compound  symmetry  case  method  remark  surface formation energy [J m-2]
(100)-oriented Pt3Au2Cu surface  C2/m  17.3 Å thick film  DFT (PBE)  -  1.46
(100)-oriented TiNbO4 surface  I-4m2  5.9 Å thick film  PET-OMat-S (machine-learned potential)  -  0.61
(11-20)-oriented Hg2AsI surface  R3m  4.4 Å thick film  r2SCAN meta-GGA  doubtful: it includes the strain energy of another functional's geometry  0.06
(11-20)-oriented NbSiC2 surface  P63mc  6.4 Å thick film  DFT (PBE)  doubtful: it includes the strain energy of another functional's geometry  1.45
(010)-oriented Sc2InN3 surface  Immm  6.8 Å thick film  DFT (PBE)  doubtful: it includes the strain energy of another functional's geometry  0.98
hexagonal Y2O2S  P-3m1  (11-20) surface, 5.6 Å film  MACE-MPA-0 (machine-learned potential)  -  1.17
(100)-oriented vanadium disulfide surface  P42/mnm  8.5 Å thick film  DFT (PBE)  doubtful: it includes the strain energy of another functional's geometry  0.29
(001)-oriented FeB-type titanium monosilicide surface  Pnma  7.5 Å thick film  PET-OMAD-S (machine-learned potential)  -  2.49
(100)-oriented tetragonal diiron arsenide surface  -  7.3 Å thick film  PET-OMat-S (machine-learned potential)  -  1.34
(001)-oriented lutetium tantalate surface  P2/c  7.9 Å thick film  PET-OMat-S (machine-learned potential)  -  1.36
(010)-oriented HfTiNbN3 surface  Imm2  6.5 Å thick film  PET-OMat-S (machine-learned potential)  -  1.09
(010)-oriented ordered Sn0.2Ge0.8S0.2Te0.8 surface  Cm  4.2 Å thick film  DFT-LDA  doubtful: it includes the strain energy of another functional's geometry  0.35
rock-salt GeC  Fm-3m  (001) surface, 19.5 Å film  r²SCAN+D3(BJ)  doubtful: it includes the strain energy of another functional's geometry  1.12
(110)-oriented fluorite-type titanium hydride surface  -  7.7 Å thick film  BLYP  doubtful: it includes the strain energy of another functional's geometry  1.28
(100)-oriented beta-gallium oxide surface  C2/m  6.0 Å thick film  DFT-LDA  doubtful: it includes the strain energy of another functional's geometry  0.85
(10-10)-oriented Fe2Ni surface  P-3m1  14.0 Å thick film  DFT (PBE)  -  2.18
(10-11)-oriented Ti3O2 surface  R-3c  4.2 Å thick film  r2SCAN meta-GGA  doubtful: it includes the strain energy of another functional's geometry  1.81
(001)-oriented TiNbN2 surface  I41/amd  4.3 Å thick film  DFT (PBEsol)  -  1.43
(11-20)-oriented ordered Ga0.8Al0.2P surface  R3m  3.8 Å thick film  DFT-LDA  -  0.82
(110)-oriented Fe2CoNiB2 surface  Fmm2  7.2 Å thick film  DFT (PBEsol)  doubtful: it includes the strain energy of another functional's geometry  3.05
(11-20)-oriented ordered AlP0.5As0.5 surface  R3m  9.9 Å thick film  rev-vdW-DF2  doubtful: it includes the strain energy of another functional's geometry  0.99
(001)-oriented β-tungsten monoboride surface  -  9.3 Å thick film  DFT (PBE)  -  3.45
(100)-oriented t-hafnium oxide surface  -  5.4 Å thick film  revPBE  doubtful: it includes the strain energy of another functional's geometry  1.53
(010)-oriented Hg2ZnTe3 surface  Imm2  6.9 Å thick film  Stillinger-Weber (force field)  -  0.44